Computed values

Formula  Symmetry  Case  Functional  Remark  Result
PdNiAu2  P4/mmm  (110) surface, 6.2 Å film  EAM (force field)  -  E_surf 1.31 J/m2
tetragonal Mg₄SiGe  #123  neutral Ge vacancy (VGe), 24-atom host supercell  PBEsol+D3(BJ)  doubtful  net magnetic moment of the simulation cell (spin only) 0.363 Bohr magnetons; maximum atom-resolved spin moment 0.011 Bohr magnetons
tetragonal germanium (Ge)  #96  (001) surface plane, 7.0 Å slab, dangling bonds saturated with H  DFT (PBEsol)  -  γ (relative to bulk and molecular H₂) 0.501 J/m2
monoclinic Bi₂Sb₂SeTe₅  #8  sheet, 2-layer slab  DFT-LDA  -  calculated band gap 0.37 eV
cubic Nb₆AlGa intermetallic  #200  neutral Al-on-Nb antisite defect (AlNb), 32-atom supercell, elemental reference states  AM05  doubtful: it includes the strain energy of another functional's geometry  formation energy -0.43 eV
rhombohedral indium copper oxide (InCu₃O₂)  #166  (0001) surface plane, 9.7 Å slab  PBEsol+D3(BJ)  -  density of states within about 0.2 eV of the Fermi energy 0.052 states/eV per atom
trigonal HfZrSe₂Te₂  #164  Ti-on-Hf substitution (TiHf), 1 of 4 replaced  PET-OMat-S (machine-learned potential)  doubtful: it includes the strain energy of another functional's geometry  substitution energy E_sub 0.39 eV
orthorhombic Mg₄GeSiO₈  #46  Cu-on-Mg substitution (CuMg) (site 1 of 4), 1 of 8 replaced  DFT (PBE)  -  substitution energy E_sub 5.03 eV